1. OH-terminated α-cristobalite SiO2(101) with 4.9 single Si-OH groups per nm², band of the N-C stretch of CH3 bonded to N (mixed with the torsion of OH bonded to Si; C-C stretch of CH3 bonded to C; the lower in wavenumber of 2 such; one mode per cell) at the reacting site after the step O-H* + Hf(NEtMe)4 → O-Hf(NEtMe)3* + HNEtMe, 1.6 nm² cell: r2SCAN+rVV10 (remark: the product may have lower forms) average length of the stretching bonds 1.462 Å, longitudinal interatomic force constant (Cartesian IFC) of the bond 19.1 eV/Å², contribution of the assigned motion to the band 23 %